HSE06 on r2SCAN geometries gives a Ga atom (bonded to 4 O at 1.85 to 1.89 Å) (the higher in coupling of 2 such) in indium gallium oxide (amorphous, 1 In per 1 Ga) (sample 5, generated by quenching, no defect introduced) (remark: such values missed their lab check; a learned potential made the glass) a ⁷¹Ga quadrupole coupling constant (C_Q) of 23.5 MHz.

r²SCAN gives a Ga atom (bonded to 4 O at 1.82 to 1.89 Å) (the 4th highest in coupling of 4 such) in amorphous In-Ga oxide (In:Ga = 1:5) (defect-free, quenched sample 4) (remark: such values missed their lab check; a learned potential made the glass) a ⁷¹Ga quadrupole coupling constant (C_Q) of -11.7 MHz and an asymmetry parameter of the nuclear quadrupole interaction of 0.14.

LAK on r2SCAN geometries gives a Ga atom (bonded to 4 O; 3.82 Å from the defect) at an O vacancy (charge +2; the missing O was bonded to 2 Ga and 1 Zn; nearest metals Zn at 2.2 Å, Ga at 2.7 Å, Ga at 3.3 Å, Ga at 3.5 Å and Zn at 3.5 Å) in gallium zinc oxide (amorphous, 2 Ga per 1 Zn) (remark: such values missed their lab check; a learned potential made the glass) a ⁷¹Ga quadrupole coupling constant (C_Q) of -10.7 MHz.

LAK on r2SCAN geometries predicts that a Ga atom (bonded to 4 O; 3.50 Å from the defect) at an O vacancy (charge +2; the missing O was bonded to 1 Ga and 2 Zn; nearest metals Ga at 2.2 Å, Zn at 2.4 Å, Zn at 2.6 Å, Ga at 3.2 Å and Ga at 3.5 Å) in amorphous In-Ga-Zn oxide (In:Ga:Zn = 1:4:1) (remark: such values missed their lab check; a learned potential made the glass; includes a lasting rearrangement of the glass) has a ⁷¹Ga quadrupole coupling constant (C_Q) of 10.5 MHz.

HSE06 on r2SCAN geometries gives a Ga atom (bonded to 5 O at 1.86 to 2.02 Å) in amorphous Ga2O3 (defect-free, quenched sample 6) (remark: such values missed their lab check; a learned potential made the glass) a ⁷¹Ga quadrupole coupling constant (C_Q) of -12.3 MHz.

HSE06 on r2SCAN geometries gives a Ga atom (bonded to 5 O at 1.79 to 2.08 Å) in gallium zinc oxide (amorphous, 5 Ga per 1 Zn) (sample 4, generated by quenching, no defect introduced) (remark: such values missed their lab check; a learned potential made the glass) a ⁷¹Ga quadrupole coupling constant (C_Q) of -12.2 MHz.

HSE06 on r2SCAN geometries predicts that a Ga atom (bonded to 4 O; 3.77 Å from the defect) at an O vacancy (charge +2; the missing O was bonded to 1 In, 1 Ga and 1 Zn; nearest metals Ga at 2.1 Å, Zn at 2.1 Å, In at 2.2 Å, Ga at 3.1 Å and Ga at 3.3 Å) in amorphous In-Ga-Zn oxide (In:Ga:Zn = 3:2:1) (remark: such values missed their lab check; a learned potential made the glass) has a ⁷¹Ga quadrupole coupling constant (C_Q) of -18.6 MHz.

r²SCAN gives a Ga atom (neighbours O at 1.87, 1.87, 1.87 and 1.99 Å; H at 1.78 Å; nearest metal In at 3.00 Å; 1.78 Å from the defect) at interstitial H (charge -1; as H on metal; nearest metals Ga at 1.8 Å, In at 2.0 Å, In at 2.7 Å, Ga at 3.2 Å and In at 3.4 Å) in indium gallium oxide (amorphous, 1 In per 2 Ga) (remark: such values missed their lab check; a learned potential made the glass; usually not the lowest form at this charge) a ⁷¹Ga quadrupole coupling constant (C_Q) of -17.0 MHz and an asymmetry parameter of the nuclear quadrupole interaction of 0.18.

HSE06 on r2SCAN geometries predicts that a Ga atom (bonded to 4 O; 3.28 Å from the defect) at an O vacancy holding one H (charge -1; as H on metal; the missing O was bonded to 2 In and 1 Zn; nearest metals In at 1.8 Å, In at 1.9 Å, Zn at 2.2 Å, Ga at 3.3 Å and Zn at 3.5 Å) in amorphous InGaZnO4 quenched at 3 K/ps (remark: such values missed their lab check; a learned potential made the glass; it may ionize in a larger cell; metals trap two of the electrons, and in HSE06 such forms are almost never as stable as charge +1) has a ⁷¹Ga quadrupole coupling constant (C_Q) of -11.4 MHz.

HSE06 on r2SCAN geometries predicts that a Ga atom (bonded to 5 O at 1.83 to 2.06 Å) in indium gallium oxide (amorphous, 2 In per 1 Ga) (sample 6, generated by quenching, no defect introduced) (remark: such values missed their lab check; a learned potential made the glass) has a ⁷¹Ga quadrupole coupling constant (C_Q) of -16.4 MHz.

HSE06 on r2SCAN geometries predicts that a Ga atom (bonded to 5 O; 2.45 Å from the defect) at an O vacancy holding two H (charge +2; as one H on metal and a hydroxyl; the missing O was bonded to 2 Ga and 1 Zn; nearest metals Ga at 1.7 Å, Ga at 1.9 Å, Zn at 2.3 Å, Zn at 2.7 Å and Ga at 3.4 Å) in gallium zinc oxide (amorphous, 1 Ga per 1 Zn) (remark: such values missed their lab check; a learned potential made the glass) has a ⁷¹Ga quadrupole coupling constant (C_Q) of -20.0 MHz.

LAK on r2SCAN geometries predicts that a Ga atom (bonded to 5 O; 3.33 Å from the defect) at interstitial H (charge -1; as H on metal; nearest metals In at 1.7 Å, In at 3.0 Å, Ga at 3.1 Å, Ga at 3.3 Å and Ga at 3.6 Å) in amorphous mixed oxide of indium, gallium and zinc in the atomic proportions 2:3:1 (remark: such values missed their lab check; a learned potential made the glass; usually not the lowest form at this charge) has a ⁷¹Ga quadrupole coupling constant (C_Q) of -10.4 MHz.

HSE06 on r2SCAN geometries predicts that a Ga atom (bonded to 5 O at 1.88 to 2.02 Å) in amorphous mixed oxide of indium, gallium and zinc in the atomic proportions 1:1:2 (sample 7, generated by quenching, no defect introduced) (remark: such values missed their lab check; a learned potential made the glass) has a ⁷¹Ga quadrupole coupling constant (C_Q) of 20.5 MHz.

LAK on r2SCAN geometries predicts that a Ga atom (bonded to 4 O; 3.44 Å from the defect) at an O vacancy (charge +2; the missing O was bonded to 2 Ga and 1 Zn; nearest metals Ga at 2.0 Å, Zn at 2.2 Å, Ga at 2.2 Å, Ga at 2.9 Å and Ga at 2.9 Å) in amorphous In-Ga-Zn oxide (In:Ga:Zn = 1:3:2) (remark: such values missed their lab check; a learned potential made the glass) has a ⁷¹Ga quadrupole coupling constant (C_Q) of 13.9 MHz.